Simulation summary

According to LAK, Cd2 Mg1 Se4 Zn1 in R3m (remark: doubtful: it includes the strain energy of another functional's geometry) has a formation energy of -0.97 eV/atom.